{"compound": "ZrO2:Y,F (P21/c monoclinic) with 3.12% cation-site Y and 1.56% anion-site F", "system": "σ = 0, single SQS configuration, Zr31YO63F", "method": "GGA-PBEsol", "remark": "not checked against measurements", "⟨ε∞⟩": 5.24}
{"compound": "gaseous c-C4F8", "system": "name: octafluorocyclobutane", "method": "ωB97X-D3(BJ)", "zero-point energy [eV]": 1.313}
{"compound": "clean W(110) surface", "system": "HfCl4 adsorbed on a full inhibitor layer of p-toluidine (bound by toluidine → C7H8N* + ½ H2; 2.0 per nm²), A = 1.48 nm² per cell", "method": "rev-vdW-DF2//r2SCAN+rVV10", "remark": "not checked against measurements", "E_ads of the molecule (negative = bound) [eV]": -1.16}
{"compound": "an interstitial O2 molecule in amorphous InGaZnO4 of low density (5.24 g/cm³)", "system": "at a site beside a void where it rests at charge 0 as a triplet O2 molecule, with O bonded to no metal, and O bonded to no metal", "method": "HSE06 (relaxed in HSE06)", "remark": "a learned potential made the glass; not checked against measurements, and a related check on crystals missed; one site in one model", "trap depth Ec − Et (2-/0) [eV]": 0.34, "trap depth Ec − Et (-/0) [eV]": 0.30, "trap depth Ec − Et (2-/-) [eV]": 0.39}
{"compound": "rutile TiO2 with 2 Sc for Ti and 1 O vacancy in 8 formula units", "system": "lowest arrangement found, (101) film clamped to the lattice of RuO2, space group P1", "method": "r2SCAN+rVV10", "remark": "not checked against measurements", "average Ti bond length [angstrom]": 1.901, "minimum bond length around Ti [angstrom]": 1.758, "effective CN of Ti atoms": 5.2, "maximum displacement of titanium atoms from their ideal sites [angstrom]": 0.39, "average Sc bond length [angstrom]": 2.080, "minimum bond length around Sc [angstrom]": 2.041}
{"compound": "amorphous Ga-Zn-O with Ga:Zn = 2:1", "system": "nearest metal to an H on metal at an O vacancy holding two H (charge 0)", "method": "r2SCAN ΔSCF", "remark": "not checked against measurements; a learned potential made the glass", "Ga 2p BE shift vs. the defect-free film's Ga mean (average of 4 Ga sites) [eV]": 0.15, "minimum Ga 2p core-level binding-energy shift over 4 Ga sites (relative to the Ga mean in the defect-free film) [eV]": 0.06, "Ga 2p core-level binding energy shift relative to the Ga average in the defect-free film (maximum over 4 sites where the atom is Ga) [eV]": 0.35, "site-to-site variation (1σ) in the Ga 2p core-level shift across the 4 sites where the atom in question is Ga [eV]": 0.14}
{"compound": "amorphous In-Zn-O with In:Zn = 1:1", "system": "Zn atom (bonded to 4 O; 2.45 Å from the defect) at an O vacancy (charge 0; the missing O was bonded to 1 In and 3 Zn; nearest metals In at 1.5 Å, Zn at 1.7 Å, Zn at 2.4 Å, Zn at 2.4 Å and In at 3.4 Å)", "method": "r²SCAN", "remark": "such values missed their lab check; a learned potential made the glass", "⁶⁷Zn NQCC (C_Q) [MHz]": 29.3, "quadrupole asymmetry parameter η": 0.79}
{"compound": "H3PO4-mediated Si–O bond scission in the SiO2 model cluster Si(OH)F2-OSiH3 in water", "system": "associative attack at 1 molar etchant, with 3 more water molecules included explicitly", "method": "r2SCAN-D4/SMD//B3LYP-D4", "remark": "this method missed its lab check", "ΔG‡ at 25 °C (maximum rise in G from the reactants or any prior minimum) [kJ/mol]": 44.2, "log10 of the Eyring rate constant per bond (s⁻¹) at 25 °C and 1 M etchant": 5.1}
{"compound": "densified SiO2 glass", "system": "one NH3 molecule, single-cell bottleneck in a ring containing 8 silicon and 8 oxygen atoms, center-to-nearest-atom distance 1.74 Å in the pristine glass, closest approach 1.82 Å between H and O", "method": "transition-state theory on r2SCAN+rVV10", "remark": "not checked against measurements; the glass is a bond-switching model; may hold only below about 10^5 Pa; one of the path's saddles is unconfirmed, so the barrier may be too low; a lower path may be missing; uncertain by an order of magnitude or more; a real film may be far more permeable", "log₁₀[P/(mol m⁻¹ s⁻¹ Pa⁻¹)] (that cell, dilute gas, 25 °C)": -34.4}
{"compound": "H at the Σ11(113)[1-10] STGB in bcc Mo", "system": "interstitial solute, areal density 3.04 nm⁻²", "method": "LAK + Landauer transport", "remark": "the same calculation in r2SCAN missed its lab check on pure metals' clean boundaries; may not be converged", "solute contribution to the specific grain boundary resistance [fΩ m²]": 0.009, "RA [fΩ m²]": 0.919, "average reflection probability R [%]": 51.9, "conductance per area from the Landauer formula [×10¹⁵ S/m²]": 0.5651}
{"compound": "a shorted capacitor of polar (Pca21) Hf0.5Zr0.5O2 (001) between Mo(110) electrodes", "system": "8 cation planes thick, ordered alloy, bcc Mo strained to fit the film, abrupt single-domain model, polarization counted from cubic fluorite, planes counted from the interface that the polarization points away from", "method": "r2SCAN+rVV10", "remark": "not checked against measurements", "out-of-plane polar cation–anion displacement in cation layer 2 [angstrom]": 0.27, "out-of-plane polar cation–anion displacement in cation layer 3 [angstrom]": 0.28, "out-of-plane polar cation–anion displacement in cation layer 4 [angstrom]": 0.28, "out-of-plane polar cation–anion displacement in cation layer 5 [angstrom]": 0.29, "out-of-plane polar cation–anion displacement in cation layer 6 [angstrom]": 0.29, "out-of-plane polar cation–anion displacement in cation layer 7 [angstrom]": 0.28}
{"compound": "gaseous WCp(CO)", "system": "name: carbonyl(cyclopentadienyl)tungsten", "method": "r2SCAN-D4//ωB97X-D3(BJ)", "remark": "a ground state's spin is unsure", "doublet–sextet electronic energy gap, E(doublet) − E(sextet) [eV]": 0.08, "electronic energy of the quartet relative to the sextet [eV]": 0.32}
{"compound": "organosilicate glass (SiCOH) with two methyl groups to three Si (modelled as Si27C18O45H54)", "system": "reaction Si-CH3 + HCl → Si-Cl + CH4 of one molecule with one Si-CH3 bond, at one 1.85 Å bond picked as typical, with the attacked Si bonded to 3 O and 1 C, and the leaving C to 3 H and 1 Si at angles of 108°, 112° and 113° to the bond", "method": "transition-state theory on r2SCAN+rVV10", "remark": "not checked against measurements; the glass is a bond-switching model; no tunnelling or back reaction", "log10 of the frequency factor in s⁻¹ at 900 °C, zero-point term included": 12.3}
{"compound": "electron-impact ion-pair formation from gas-phase TaO2F giving TaOF⁺ and O⁻", "method": "CCSD(T)//ωB97X-D3(BJ)", "remark": "not checked against measurements", "thermochemical onset at 0 K [eV]": 13.54}
{"compound": "amorphous 1:3:2 indium-gallium-zinc oxide", "system": "O atom (bonded to 1 Ga and 3 Zn at 1.86 to 2.07 Å), pristine, quenched model 5", "method": "LAK on r2SCAN geometries", "remark": "such values missed their lab check; a learned potential made the glass", "electric quadrupole coupling constant C_Q of the O-17 nucleus [MHz]": -2.88}
{"compound": "hydrogen interstitial near the heterointerface of an amorphous HfO2 film on amorphous SiO2", "system": "on the a-SiO2 side, 0.8 Å from interface 1, bonds: 1 O at charge +1, 1 Hf at charge -1", "method": "HSE", "remark": "one site in one model", "total spin magnetisation in charge state -1 [μB]": 0.00, "shortest bond distance from the H atom, to a neighbouring Hf, charge state -1 [angstrom]": 1.801, "IAO atomic charge of H for the defect in charge state -1 [e]": -0.27}
{"compound": "Sn_W in WSi2(112) (tetragonal, Si-terminated, site depth 5.1 Å)", "method": "r2SCAN+rVV10 on rescaled rev-vdW-DF2 geometries", "remark": "the same calculation in rev-vdW-DF2 missed its lab check on pure metals", "Sn-for-W substitution energy vs. α-Sn(s) and W(s) [eV]": 4.93}
{"compound": "bare Si(100), with buckled dimers (p(2×2))", "system": "C atom (bonded to 3 H and N; one of 6 alike) of intact adsorbed SiH(NMe2)3, coverage 0.85 per nm²", "method": "PBEsol ΔSCF on r2SCAN+rVV10 geometries", "remark": "its lab check passed, but had no case like this; at best metastable, as a reacted form is lower", "C 1s core ionization energy (relative to the vacuum level of the surface with no adsorbate, calibrated using one experimental peak) [eV]": 292.49}
{"compound": "adsorbed H2O on bare Ru(0001)", "system": "undissociated, 0.99 molecules/nm²", "method": "RPBE", "remark": "the same calculation in r2SCAN+rVV10 missed its lab check", "ΔE_ads (negative means binding) [eV]": -0.21}
{"compound": "single gas-phase pair of neutral Cr and Kr atoms", "system": "lowest electronic state found, head-on collision, vs. center-of-mass energy", "method": "scalar-relativistic PBE0", "remark": "not checked against measurements", "minimum approach distance at an energy of 1 eV [angstrom]": 2.277, "minimum approach distance at an energy of 3 eV [angstrom]": 1.972, "minimum approach distance at an energy of 10 eV [angstrom]": 1.642, "minimum approach distance at an energy of 30 eV [angstrom]": 1.349, "minimum approach distance at an energy of 100 eV [angstrom]": 1.051, "minimum approach distance at an energy of 300 eV [angstrom]": 0.806}
{"compound": "HCN* on N/Ti-terminated TiN(100)", "method": "optB88-vdW//rev-vdW-DF2", "remark": "the same calculation in rev-vdW-DF2 missed its lab check", "binding energy to the surface (negative if bound) [eV]": -0.73, "E_form (ref. CH4(g), NH3(g), H2(g)) [eV]": 2.37}
{"compound": "hydroxylated wurtzite ZnO(0001) (5.6 bridging OH/nm²)", "system": "band of the O-H stretch of OH bonded to three Zn (one mode per cell) at the reacting site after the step O-H* + SiMe3(NMe2) → O-SiMe3* + HNMe2, in-plane cell area of 1.1 nm²", "method": "rev-vdW-DF2", "remark": "such values missed their lab check in r2SCAN+rVV10; the slab has an unscreened polarization field; the product may have lower forms", "harm. freq. [1/cm]": 3674}
{"compound": "an isolated pair of neutral K and Cu atoms", "system": "lowest electronic state found, classical scattering by the repulsive part of the potential, by centre-of-mass energy", "method": "scalar-relativistic LDA", "remark": "not checked against measurements", "elastic momentum-transfer cross section Qm at 100 eV [Å²]": 3.15, "elastic momentum-transfer cross section Qm at 300 eV [Å²]": 1.87, "elastic momentum-transfer cross section Qm at 1000 eV [Å²]": 1.00, "elastic momentum-transfer cross section Qm at 3000 eV [Å²]": 0.490}
{"compound": "orthorhombic Si2N2O", "space_group": "Cmc2_1", "system": "complex of a nitrogen monovacancy and an oxygen antisite on the nitrogen site, charge +1, spin 1/2, about C1 symmetry, nucleus: N with 3 Si at 1.71 to 1.74 Å, 4.7 Å from the atom with the most spin", "method": "DD-PBE0 on HSE06 geometries", "remark": "this charge is never the stable one", "a_iso(¹⁴N) [MHz]": 14.0, "b(¹⁴N) in A∥ = a + 2b [MHz]": 3.09, "¹⁴N nuclear quadrupole coupling constant [MHz]": -1.97, "net unpaired spin inside the atomic Voronoi polyhedron [electrons]": 0.057}